crystal  space group  case  method  remark  result  measured
Ba2LiAg3Al4  P-4m2  on the lattice of Ba2LiAg3Sn4  DFT (PBEsol)  -  R at 589 nm 66.59 %; refractive index at a wavelength of 589 nm 1.423; optical constant k at λ = 589 nm 3.342; refractive index at a wavelength of 193 nm 0.662; optical constant k at λ = 193 nm 1.401  -
La2Pt4InPb3  P-4m2  -  DFT (PBEsol)  doubtful  R at 589 nm 50.47 %; optical constant k at λ = 589 nm 2.721  -
KNaLiAg3P2  R3m  -  SOGGA11-X  doubtful  R at 589 nm 24.18 %; optical constant k at λ = 589 nm 0.000  -
MoSn2S2Se4  P3m1  at 1.5 GPa  rev-vdW-DF2  -  R at 589 nm 39.72 %; refractive index at a wavelength of 589 nm 3.926; optical constant k at λ = 589 nm 1.336; refractive index at a wavelength of 193 nm 1.620; optical constant k at λ = 193 nm 2.395  -
LuInSc2Tl4Se8  C2/m  -  DFT (PBEsol)  -  R at 589 nm 38.96 %; refractive index at a wavelength of 589 nm 4.220; optical constant k at λ = 589 nm 0.638; refractive index at a wavelength of 193 nm 1.018; optical constant k at λ = 193 nm 2.010  -
Pt5Cu  Cmmm  -  DFT (PBEsol)  -  R at 589 nm 72.42 %; refractive index at a wavelength of 589 nm 2.048; optical constant k at λ = 589 nm 4.518; refractive index at a wavelength of 193 nm 1.428; optical constant k at λ = 193 nm 1.271  -
Ti3Ir2PdGaAl2  Amm2  -  LAK  -  R at 589 nm 54.19 %; refractive index at a wavelength of 589 nm 3.499; optical constant k at λ = 589 nm 3.211; refractive index at a wavelength of 193 nm 1.379; optical constant k at λ = 193 nm 2.173  -
As2SSe2  C2/m  at 0.5 GPa  r2SCAN+D3(BJ)  -  R at 589 nm 46.63 %; refractive index at a wavelength of 589 nm 4.634; optical constant k at λ = 589 nm 1.728; refractive index at a wavelength of 193 nm 1.274; optical constant k at λ = 193 nm 2.058  As2SSe2 (amorphous) at ambient pressure: refractive index 2.7 (at 1550 nm)
Pb2NbSnO6  P4/mmm  -  r2SCAN+rVV10  -  R at 589 nm 9.907 %; refractive index at a wavelength of 589 nm 1.881; optical constant k at λ = 589 nm 0.225; refractive index at a wavelength of 193 nm 2.412; optical constant k at λ = 193 nm 1.634  -
Sc2CoNiZn2  Pmna  -  DFT (PBEsol)  -  R at 589 nm 59.02 %; refractive index at a wavelength of 589 nm 2.897; optical constant k at λ = 589 nm 3.618; refractive index at a wavelength of 193 nm 1.358; optical constant k at λ = 193 nm 1.735  -
Fe5CoAl2  Pbam  -  DFT (PBEsol)  -  R at 589 nm 63.89 %; refractive index at a wavelength of 589 nm 2.994; optical constant k at λ = 589 nm 4.149; refractive index at a wavelength of 193 nm 1.578; optical constant k at λ = 193 nm 1.868  -
AgCu  P4/mmm  -  r2SCAN meta-GGA  -  R at 589 nm 83.94 %; refractive index at a wavelength of 589 nm 0.555; optical constant k at λ = 589 nm 3.378; refractive index at a wavelength of 193 nm 1.035; optical constant k at λ = 193 nm 1.366  -
La6IrO12  R-3  +3% biaxial strain in the (0001) plane  DFT (PBEsol)  doubtful: two programs disagree under PBEsol  R at 589 nm 19.39 %; optical constant k at λ = 589 nm 0.958  -
VCu8  I4/mmm  -  DFT (PBEsol)  -  R at 589 nm 61.30 %; refractive index at a wavelength of 589 nm 2.971; optical constant k at λ = 589 nm 3.865; refractive index at a wavelength of 193 nm 1.042; optical constant k at λ = 193 nm 1.892  -
fcc gold  -  +1.5% biaxial strain in the (111) plane  r2SCAN meta-GGA  doubtful: two programs disagree under PBEsol  R at 589 nm 73.21 %; refractive index at a wavelength of 589 nm 0.675; optical constant k at λ = 589 nm 2.698; refractive index at a wavelength of 193 nm 1.698  unstrained Au (fcc, Fm-3m): refractive index 0.179 (at 1000 nm)
Ti4AlGa  Cmmm  -  r2SCAN meta-GGA  -  R at 589 nm 57.66 %; refractive index at a wavelength of 589 nm 3.363; optical constant k at λ = 589 nm 3.569; refractive index at a wavelength of 193 nm 1.718; optical constant k at λ = 193 nm 2.412  -